| compound | space group | case | functional | remark | result |
|---|---|---|---|---|---|
| Ba4Pb2HfO8 | I4/mmm | - | r2SCAN meta-GGA | - | E_f -2.6 eV per atom |
| WMoRu6 | P-3m1, no. 164 | (0001) facet, film 8.6 angstroms in thickness | HSE06 hybrid DFT | - | calculated band gap 0.0 eV |
| InAl3P3As | Cm, no. 8 | (010) facet, film 7.9 angstroms in thickness | DFT (PBEsol) | - | ionisation energy 5.6 eV |
| Sc2CSe | R3m, no. 160 | - | GLLB-SC | - | calculated band gap 1.9 eV |
| AuGaTe3 | P-1, no. 2 | - | PET-OMat-S (machine-learned potential) | - | volume 33 Å³ per atom |
| Au3Sn2Sb | - | (110)-cut slab, slab thickness of about 13 Å, indexed in the ordered cell, Sn atoms nearest the surface replaced with Ge | DFT (PBEsol) | - | nearest-neighbor distance averaged over all atoms 2.626 Å; distance between the outermost atomic planes 10.70 Å; separation between a replacement atom and the closest atom in the rest of the thin film 2.457 Å |
| Pb5SSe2Te2 | I4mm, no. 107 | (110) facet, film 8.8 angstroms in thickness | HSE06 hybrid DFT | - | E_surf 0.2 J m⁻² |
| NbVSb4 | Cm, no. 8 | point defect Ti_{Nb}, site fraction 1/6 | TM | doubtful: it includes the strain energy of another functional's geometry | substitutional energy -0.2 eV |